Compound  Symmetry  System  Theory  Remark  Result
chalcopyrite ZnSiAs2  I-42d, no. 122  Si_{Zn}  HSE06 hybrid DFT  -  transition level above valence band (+2/+1) 1.10 eV; transition level below conduction band (+2/+1) 0.66 eV; transition level above valence band (+1/0) 1.28 eV; transition level below conduction band (+1/0) 0.48 eV
alpha-Al2O3  R-3c, no. 167  N_{O}-Ca_{Al} pair  PBE0  -  transition level above valence band (0/-1) 2.67 eV; transition level above valence band (-1/-2) 4.56 eV
TaVO5  P2_1/c, no. 14  F_{O}, Wyck. 4e, frac. coords [0.01, 0.52, 0.26]  HSE06 hybrid DFT  further charges may be stable  transition level above valence band (+1/0) 3.09 eV; transition level below conduction band (+1/0) 0.52 eV
β-Si3N4  P6_3/m, no. 176  V_{Si}-Hf_{Si} pair  HSE06 hybrid DFT  the host may rearrange around Hf_Si–v_Si(-1); the host may rearrange around Hf_Si–v_Si(-2); Hf_Si–v_Si can rearrange into a lower defect  transition level above valence band (-1/-2) 1.69 eV; transition level below conduction band (-1/-2) 4.08 eV